monoclinic hafnia, lutetium–tantalum defect pair (Lu_Hf–Ta_Hf), charge -1, spin 1/2, about C1 symmetry, nucleus: Hf with 7 O at 2.06 to 2.25 Å, 3.43 Å from the atom with the most spin; DFT-HSE06 (remark: hardly checked against measurements for such a metal; the isotropic part lacks core polarization); hafnium-177 hyperfine interaction tensor eigenvalue closest to zero 10.6 MHz; principal component of A(¹⁷⁷Hf) with the second-largest magnitude 10.9 MHz; ¹⁷⁷Hf principal hyperfine coupling constant (largest in magnitude) 11.6 MHz